DFT results

1. O2 interstitial in amorphous In-Ga oxide with a cation ratio of In:Ga = 3:1, charge -1, as a superoxide ion, with O bonded to In at 2.33 Å, In at 2.47 Å, and O bonded to In at 2.24 Å: r²SCAN (remark: a learned potential made the glass) O-O bond length 1.313 Å, highest harmonic wavenumber of the defect's atoms, with the host held 1216 cm-1, mean Bader charge of that O -0.40 e
2. amorphous form of InGaZnO4, O atom (neighbours Zn at 2.02 Å (which has 4 O), In at 2.20 Å (6 O), In at 2.23 Å (5 O), In at 2.31 Å (6 O); 2.59 Å from the defect) at an O vacancy holding one H (charge -1; as H on metal; the missing O was bonded to 2 In and 2 Zn; nearest metals In at 2.0 Å, Zn at 2.0 Å, In at 2.5 Å, Zn at 2.8 Å and Ga at 3.6 Å): HSE06 ΔSCF on r2SCAN geometries (remark: not checked against measurements; a learned potential made the glass; it may ionize in a larger cell; metals trap two of the electrons, and in HSE06 such forms are almost never as stable as charge +1; without the cell's charged background, about 0.2 eV higher per unit of positive charge) core-level O 1s binding-energy shift (relative to its element's mean in the defect-free film) -0.23 eV
3. O3 adsorbed on β-Si3N4(0001) with 6.0 F and 6.0 NH per nm², coverage 0.67 per nm², intact: rev-vdW-DF2//r2SCAN+rVV10 (remark: not checked against measurements; the gap nearly closes, so it's sensitive to the cell and method) adsorption energy (negative if bound) -0.29 eV
4. wurtzite AlN (No. 186), interstitial Ni atom (Ni(i)), each chemical potential set to the energy per atom of the pure element: rev-vdW-DF2 with HSE06 band edges (remark: a lower state may be missing; not checked against measurements) formation energy with Fermi level in mid gap 5.15 eV, most stable charge with Fermi level in mid gap 0.00 e
5. wurtzite BeO (No. 186), Cl-on-O substitution (Cl(O)), +1 charge state, 1 × 10²⁰ defects per cm³, excluding phonon scattering by free carriers: PBEsol (partly with r2SCAN force constants) + T-matrix and Boltzmann transport (remark: the same calculation in r2SCAN missed its lab check on dopants that give free carriers) mean phonon-defect scattering rate from the mass change alone (3 THz) 0.28 ns⁻¹, mean phonon-defect scattering rate from the mass change alone (4 THz) 1.0 ns⁻¹, mean phonon-defect scattering rate from the mass change alone (6 THz) 8.5 ns⁻¹, mean phonon-defect scattering rate from the mass change alone (8 THz) 54 ns⁻¹, mean phonon-defect scattering rate from the mass change alone (12 THz) 44 ns⁻¹, mean phonon-defect scattering rate from the mass change alone (16 THz) 52 ns⁻¹
6. amorphous TiO2 surface with an OH density of 4.1 nm⁻², reaction Mo(MeCp)(CO)2(NO) → Mo(CO)2(NO)* + MeCp* (Mo(MeCp)(CO)2(NO) = dicarbonyl(methylcyclopentadienyl)(nitrosyl)molybdenum), supercell area of 1.46 nm²: HSE06-D3(BJ)//r2SCAN+rVV10 (remark: not checked against measurements; one patch of a glass that a learned potential made) reaction energy (from the separated reactants to the adsorbed products, with the surface annealed) -0.33 eV
7. NH2 on Ge(100)-(2×1) with each dimer atom capped by a single Cl, intact molecule, surface coverage 0.78 nm^-2: r2SCAN+rVV10 (remark: at best metastable, as a reacted form is lower in r2SCAN+rVV10; a bond of the surface opens) net Bader charge on the adsorbate -0.48 e, vacuum level shift on adsorption -0.18 eV, magnitude of the adsorbate's Hirshfeld spin moment 0.00 μB
8. acid hydrolysis of the In–Sb bond in the InSb cluster model InCl2(H2O)-SbH2 by aqueous H3O⁺, 3 extra explicit H2O, [etchant] = 1 M, hydrolysis pathway: PBE0-D3(BJ)/SMD//B3LYP-D4 (remark: this method missed its lab check; no saddle was found, so a constrained structure stands in for it; includes the metal's uptake of water; the metal may hold too few waters) Gibbs energy of the second transition state relative to the separated reactants (In-Sb breaks, 25 °C) 73.5 kJ/mol
9. adsorbate-free Mo(110), band of the in-plane vibration of H bonded to three Mo (mixed with the up-and-down vibration of H bonded to three Mo; the lower in wavenumber of 2 such; one mode per cell) at the reacting site before the step Cl* + H* → HCl (earlier: HCl dissociates at a bond to H), simulation cell of 1.1 nm²: GGA-PBEsol (remark: such values missed their lab check in r2SCAN+rVV10) harmonic wavenumber 841 cm-1
10. otherwise adsorbate-free Si(001)-(2×1) capped by one monolayer of Ge, reaction SiCl3* → SiCl2* + Cl* (decomposition of an adsorbed fragment; the group's Cl moves to a surface Ge atom that is two bonds from its site, and its Si atom bonds to a surface Ge atom that is two bonds from its site) at the two atoms of one dimer (Ge-SiCl3 and Ge-Cl), surface supercell of 2.36 nm²: HSE06-D3(BJ)//r2SCAN+rVV10 (remark: r2SCAN+rVV10 missed its lab check on barriers; a state with two lone dangling bonds may have a lower, spin-polarized form) activation barrier 1.33 eV, reverse barrier 1.00 eV
11. amorphous SiO2 surface with an OH density of 4.1 nm⁻², reaction O-H* + HfCp2Me2 → O-Hf(C5H5)2Me* + CH4 (HfCp2Me2 = bis(cyclopentadienyl)dimethylhafnium) at a full inhibitor layer of (dimethylamino)trimethylsilane (bound by SiMe3(NMe2) + H* → SiC3H9* + C2H7N; 2.8 per nm²), in-plane cell area 1.45 nm², pressure of the gas 10 Pa: transition-state theory on r2SCAN+rVV10 (remark: not checked against measurements; an upper limit; from a constrained structure, not a true saddle; one patch of a glass that a learned potential made; the final products' energy is unknown; the slab has a lower form; the true top may be higher; with estimated vibrations) log10 of the net rate per site in s⁻¹, ignoring competing reactions (150 °C) -25.2, log10 of the net rate per site in s⁻¹, ignoring competing reactions (250 °C) -20.7, log10 of the net rate per site in s⁻¹, ignoring competing reactions (350 °C) -17.7
12. α-Al2O3 (No. 167), N-on-O substitution (N(O)), uncharged, 1 unpaired spin per defect, 1×10^20 defects per cm³, mean over directions: r2SCAN + T-matrix and Boltzmann transport (remark: this method missed its lab check; leaves out scattering by the defect's spin or reorientation) lattice thermal conductivity at 300 K (free paths limited by boundaries to 20 nm) 12.9 W/(m K), lattice thermal conductivity at 300 K (free paths limited by boundaries to 100 nm) 21.9 W/(m K), lattice thermal conductivity at 300 K (free paths limited by boundaries to 1000 nm) 32.5 W/(m K)
13. O at the coincidence interface of Rh(111) with Si-terminated 3C-SiC(111), one solute atom per 0.75 nm², matched at 4:3 surface cells, rotated by 30°, SiC strained by 0.7% and 0.7%: r²SCAN (remark: this method missed its lab check; an idealized interface, with no sites tried inside the SiC; the conductor would break within itself first) Rice-Wang change in the work of separation per solute atom (negative if embrittling) (solute on the Rh fracture surface) -1.30 eV, change in the work of separation per area (solute on the Rh fracture surface) -0.28 J/m²
14. Al(N(CH3)2)(iPr-amd) adsorbed on Al-terminated θ-CuAl2(001), iPr-amd: N,N'-diisopropylacetamidinate: r2SCAN+rVV10//rev-vdW-DF2 (remark: the same calculation in rev-vdW-DF2 missed its lab check) formation energy (against Al(s), CH4(g), NH3(g) and H2(g)) 6.63 eV
15. c-Si, pair made of a substitutional B atom and an interstitial Fe atom (B(Si)–Fe(i)), charge 0, spin 3/2, about C3v symmetry, nucleus: Fe with 1 B at 2.26 Å and 9 Si at 2.40 to 2.81 Å, part of the defect and with the most spin: r2SCAN on HSE06 geometries (remark: transition-metal guests' couplings missed their lab check; the orbital term is left out, and may be large) isotropic ⁵⁷Fe hyperfine coupling a -10.5 MHz, axial ⁵⁷Fe hyperfine coupling b (A∥ = a + 2b) 2.12 MHz
16. clean platinum (111) surface, reaction AcOH → C2H3O2* + H* (by C-H scission; AcOH = acetic acid), in-plane cell area 1.07 nm², pressure of the gas 10 Pa: transition-state theory on optB88-vdW//r2SCAN+rVV10 (remark: r2SCAN+rVV10 missed its lab check on sticking probabilities; assumes that the H is carried off; its electronic state is in doubt; with estimated vibrations) log10 of the net rate per site in s⁻¹, ignoring competing reactions (150 °C) -4.4, log10 of the net rate per site in s⁻¹, ignoring competing reactions (250 °C) -3.5, log10 of the net rate per site in s⁻¹, ignoring competing reactions (350 °C) -2.9, log10 of the net rate per site in s⁻¹, ignoring competing reactions (450 °C) -2.4
17. B2 NiAl, Li-on-Al substitution (Li(Al)): RPBE (remark: not checked against measurements) isotropic principal value of the elastic dipole (positive if it expands the crystal) -1.1 eV
18. the reaction ZnF* → Zn* + F* on Ru(0001): harmonic transition-state theory on optB88-vdW//rev-vdW-DF2 (remark: the same calculation in rev-vdW-DF2 missed its lab check on barriers) log10 of the forward rate constant in s⁻¹ (200 °C) 8.7, log10 of the forward rate constant in s⁻¹ (300 °C) 9.3, log10 of the forward rate constant in s⁻¹ (400 °C) 9.7, log10 of the backward rate constant in s⁻¹ (300 °C, per site at unit coverages) 11.0
19. the gas-phase dissociative electron attachment e⁻ + PtBr(CO)2 → Pt(CO)2 + Br⁻: r2SCAN-D4//ωB97X-D3(BJ) (remark: not checked against measurements) thermochemical threshold energy at 0 K -1.46 eV
20. polar Pca2₁ phase of HfO2 with 6.25 cat.% Ce, (001) film, -1% biaxial strain, one Hf30Ce2O64 SQS, lowest-barrier unconstrained switching path found, 32 f.u.: HSE06 on r2SCAN+rVV10 geometries (remark: not checked against measurements) switching barrier 41.6 meV per formula unit
21. the gas-phase dissociative ionization e⁻ + InF3(CO) → InF2(CO)⁺ + F + 2 e⁻: CCSD(T)//ωB97X-D3(BJ) (remark: not checked against measurements) thermochemical threshold energy at 0 K 12.92 eV
22. surface reaction HCHO_ads → HCO_ads + H_ads on Al3Sc(111), Al/Sc termination: harmonic transition-state theory on optB88-vdW//rev-vdW-DF2 (remark: the same calculation in rev-vdW-DF2 missed its lab check on barriers) log10 of the forward rate constant in s⁻¹ (200 °C) 4.4, log10 of the forward rate constant in s⁻¹ (300 °C) 5.9, log10 of the forward rate constant in s⁻¹ (400 °C) 7.0, log10 of the backward rate constant in s⁻¹ (300 °C, per site at unit coverages) 8.0, log10 of the reaction probability per collision from the gas (300 °C) 0.0
23. reaction SiBr2Cl* → SiBrCl* + Br* on Si-terminated ZrSi2(021) (axes c < a < b): rev-vdW-DF2 Si-Br distance in the transition state (breaking bond) 2.85 Å, magnitude of the transition state's imaginary frequency (rigid slab) 18 cm-1, net Bader charge on the adsorbate in the transition state -0.74 e, zero-point correction to the forward barrier -0.03 eV
24. amorphous HfO2 surface with an OH density of 6.7 nm⁻², reaction C2H5O* + H2O → EtOH + OH* at a full inhibitor layer of ethanol (bound by EtOH + OH* → C2H5O* + H2O; 5.9 per nm²), supercell area of 1.19 nm²: rev-vdW-DF2//r2SCAN+rVV10 (remark: r2SCAN+rVV10 missed its lab check on layers' densities and losses; one patch of a glass that a learned potential made; the reference surface relaxed to a lower form) activation barrier (from the adsorbed state) 0.70 eV, transition-state energy (relative to the separated reactants) -0.26 eV, reaction energy (from the separated reactants to the adsorbed products) -0.38 eV, reaction energy (from the separated reactants to the separated products) 0.16 eV, desorption energy of the gaseous product 0.54 eV
25. amorphous In-Ga-Zn oxide (In:Ga:Zn = 2:1:1), Ga atom (bonded to 4 O; 2.65 Å from the defect) at interstitial H (charge -1; as H on metal; nearest metals In at 1.8 Å, Ga at 2.6 Å, Zn at 2.7 Å, Zn at 2.7 Å and In at 2.7 Å): HSE06 on r2SCAN geometries (remark: such values missed their lab check; a learned potential made the glass; usually not the lowest form at this charge; includes a lasting rearrangement of the glass; the sign means little, as η is near 1) quadrupole coupling C_Q of ⁷¹Ga -13.0 MHz
26. heavily Ge-doped 4H-SiC (P6_3mc) with 2.08% substitution on the C sublattice (1.0×10²¹ cm⁻³), neutral dopant in a periodic supercell, quasi-cubic site with 4 Si neighbors, undoped r2SCAN lattice parameters, 3m site symmetry, without SOC: HSE06 on r2SCAN geometries (remark: this method missed its lab check; another form is close in energy, and other methods may prefer it; other states lie between the host-like edges) calculated change in the band gap on doping (between the host-like band edges) -0.341 eV
27. H_i in a-In-Ga-Zn-O (In:Ga:Zn = 3:1:1), mean over 4 sites with 1 In + 1 Ga around the site, Fermi level at the conduction band minimum, against ½H2: HSE (remark: a learned potential made the glass; not checked against measurements) formation energy (charge -1, counting only the hydride at -1) 1.42 eV
28. β-Ga₂O₃ (C2/m, no. 12), Tc replacing Ga, ground-state configuration in each charge state: HSE (remark: not checked against measurements) transition level above valence band (+2/+1) 0.86 eV, pressure coefficient of the transition level's height above the valence band (+2/+1) 1 meV/GPa, pressure coefficient of the transition level's depth below the conduction band (+2/+1) 45 meV/GPa
29. Cl-doped amorphous In-Ga-O (one Cl_O, In:Ga = 1:2), n-type limit (EF at the CBM), chemical potentials set by ½Cl2 and ½O2, original first shell of the O site: Ga at 1.83 Å, In at 2.06 and 2.15 Å: r²SCAN (remark: a learned potential made the glass; not checked against measurements; one site in one model; in a larger cell the conduction band may take its electrons) formation energy (charge -1) 3.16 eV
30. gas-phase reaction Sn(OiPr)2 → Sn(OH)(OiPr) + propene: transition-state theory on ωB97M-V//PBE0-D3(BJ) (remark: not checked against measurements) log10 of the high-pressure rate constant in s⁻¹ (200 °C) -14.5, log10 of the high-pressure rate constant in s⁻¹ (300 °C) -9.5, log10 of the high-pressure rate constant in s⁻¹ (400 °C) -5.9
31. gas-phase dissociation AlH(NMe3) → AlH + NMe3: B2GP-PLYP-D3(BJ)//ωB97X-D3(BJ) (remark: not checked against measurements) bond dissociation energy at 0 K 0.72 eV
32. gaseous Ru(acac)2(CO)2, name: bis(acetylacetonato)dicarbonylruthenium: binary-encounter-Bethe (BEB) theory on Hartree-Fock orbitals with an ωB97M-V threshold (remark: not checked against measurements; Hartree-Fock's electronic state may differ from DFT's) electron-impact ionization rate coefficient (Maxwellian electrons, kT = 2 eV) 8.5e-16 m³/s, electron-impact ionization rate coefficient (Maxwellian electrons, kT = 3 eV) 6.1e-15 m³/s, electron-impact ionization rate coefficient (Maxwellian electrons, kT = 5 eV) 4e-14 m³/s, electron-impact ionization rate coefficient (Maxwellian electrons, kT = 10 eV) 2.2e-13 m³/s